Calculated properties

* BaSr2NiO4 (C2/c, no. 15): DFT-PBEsol V/N 16.0 Å^3/atom
* SrCP2 (R-3m, no. 166): DFT (r2SCAN) (remark: without LO-TO splitting) ω_max(Γ) 1321 cm⁻¹
* YZrSnC (P63mc, no. 186): TPSS density of states within about 0.2 eV of the Fermi energy 0.267 states/eV per atom
* ordered Al0.25Ga0.75SeF (P3m1, no. 156): HSE06+D3(BJ) calculated min. direct gap 3.838 eV, Voigt–Reuss–Hill shear modulus 19.06 GPa, polycrystalline Young's modulus (Hill) 48.09 GPa, C11 91.36 GPa, C12 28.97 GPa, C13 15.49 GPa